layered hexagonal (held flat) AlN with Sr on 25% of the cation sites and Ti on 25% of the cation sites, stress-free, one quasi-random Al24Sr12Ti12N48 cell by DFT-LDA (remark: the same calculation in HSE06 missed its lab check) → calculated band gap (counting any defect levels) 0.72 eV
NaCl-type GaN with 12.5% Mg and 4.17% W substitution on the cation sublattice, relaxed lattice parameters and positions (zero stress), one Ga$_{40}$Mg$_6$W$_2$N$_{48}$ SQS, no configurational averaging by DFT-LDA (remark: the same calculation in HSE06 missed its lab check) → calculated band gap (counting any defect levels) 1.17 eV
wurtzite AlN with Si on 6.25% of the cation sites and compensating vacancies on 2.08% of the cation sites, (0001) film at +1% biaxial strain, one quasi-random Al44Si3N48 cell, lowest unconstrained path found for polarization reversal in 48 formula units by HSE06 on r2SCAN+rVV10 geometries → calculated band gap (at the transition state) 4.07 eV
Lu-doped tetragonal (P42/nmc) HfO$_2$ with Lu on 6.25% of cation sites and compensating vacancies on 1.56% of O sites, in-plane lattice fixed to the polar phase's (111) plane at +2% biaxial strain, most stable orientation of this phase, one Hf$_{30}$Lu$_2$O$_{63}$ special quasirandom structure by r2SCAN+rVV10 (remark: not checked against measurements; the tetragonal cell is distorted, and is tetragonal only on average) → calculated band gap (counting any defect levels) 4.74 eV
parallel CdI$_2$-type ZnI$_2$ bilayer, AbC BcA stacking (sites lettered from the bottom, anions in capitals), stacking order: bottom → top, anions: uppercase by r2SCAN+rVV10 (remark: not checked against measurements) → calculated band gap 2.21 eV
antipolar Pbca-Hf$_{0.5}$Zr$_{0.5}$O$_2$ with 3.12% of the host cations replaced by barium and 1.56% of the oxygen sites left vacant to compensate, in-plane lattice fixed to the polar phase's (001) plane at -3% biaxial strain, most stable orientation of this phase, one Zr$_{16}$Hf$_{15}$BaO$_{63}$ special quasirandom structure by DFT (PBEsol) (remark: not checked against measurements) → calculated band gap (counting any defect levels) 3.89 eV
beryllium and tin co-doped AlN, hexagonal BN-like polymorph with planarity enforced, 4.17% and 4.17% of cation sites respectively, relaxed lattice parameters and positions (zero stress), one Al$_{44}$Be$_2$Sn$_2$N$_{48}$ SQS, no configurational averaging by HSE06 on r2SCAN+rVV10 geometries (remark: this method missed its lab check) → calculated band gap (counting any defect levels) 4.10 eV
wurtzite AlN with Mg on 6.25% of the cation sites and compensating vacancies on 2.08% of the N sites, stress-free, one quasi-random Al45Mg3N47 cell, lowest unconstrained path found for polarization reversal in 48 formula units by HSE06 on r2SCAN+rVV10 geometries → calculated band gap (at the transition state) 2.21 eV